- Tl2KO2F3 in R-3m: r2SCAN+rVV10 ρ 6.36 g/cm^3, formation energy with respect to competing phases 159 meV per atom, cohesive energy 3.45 eV atom⁻¹
- Nb2NS2 in P63/mmc: r2SCAN+rVV10 net spin moment 0.1 μ_B/atom
- sodalite-type LaB3C3: DFT-PBE bulk modulus B 248 GPa
- GdSi2 in I41/amd: DFT-r2SCAN formation energy -0.6 eV atom⁻¹